First-principles data

According to DFT-r2SCAN, a C dangling bond (backed by three Si, a C adatom over a second-layer C) with P in place of the C near the interface of SiO2 on the polar faces of 4H-SiC (a-SiO2, 0.4 Å from interface 1 with the Si-terminated (0001) face of 4H-SiC) (remark: one site in one model; the same calculation in HSE06 missed its lab check) has a trap energy E_T − E_V for the +2/+1 transition, with E_V of 4H-SiC of 0.20 eV and a trap energy E_T − E_V for the +1/0 transition, with E_V of 4H-SiC of 0.62 eV.